First-principles data

Crystal; Symmetry; System; Method; Film thickness t between the outermost non-hydrogen atom centers [Å]; Minimum interatomic distance excluding H atoms [Å]
hexagonal diamond Si; P63/mmc; (10-10) surface, 16.6 Å film, hydrogen-capped; GGA-PBEsol; 14.31; 2.343
SiSn; Ama2; (100) surface, 6.3 Å film, hydrogen-capped; GGA-PBEsol; 4.633; 2.369
zinc-blende SiGe; F-43m; (110) surface, 6.0 Å film, hydrogen-capped; GGA-PBE; 3.901; 2.410
trigonal SnSiGe2; P3m1; (11-20) facet, H-terminated 4.1 Å slab; GGA-PBEsol; 2.185; 2.386
rhombohedral Ge3Si; R3m; (11-20) facet, H-terminated 7.9 Å slab; r²SCAN; 5.952; 2.384
orthorhombic SnGe; Imm2; (0 1 0) facet, H-terminated 14.4 Å slab; GGA-PBE; 11.59; 2.491
4H-SiC; P63mc; (10-10) surface, 5.4 Å film, hydrogen-capped; r²SCAN; 4.406; 1.871
rhombohedral Si2GeSn; R3m; (11-20) facet, H-terminated 8.2 Å slab; GGA-PBE; 6.495; 2.382
diamond-cubic Ge; Fd-3m; (110) surface, 10.1 Å film, hydrogen-capped; GGA-PBEsol; 7.951; 2.441